DFT results

| formula | system | theory | remark | heat of reaction at 298 K (ΔH) [eV] |
|---|---|---|---|---|
| the reaction Mo(CH2CHCH2)Cp(CO)2(g) + 18 H2O(g) → Mo(s) + 10 CO2(g) + 23 H2(g) | - | ωB97M-V with measured sublimation enthalpies | this method missed its lab check | 5.88 |
| reaction Ru(CH2CHCHCH2)(PhEt)(g) + 11/2 O2(g) → Ru(s) + PhEt(g) + 4 CO2(g) + 3 H2O(g) | PhEt: ethylbenzene | ωB97M-V with measured sublimation enthalpies | this method missed its lab check | -25.56 |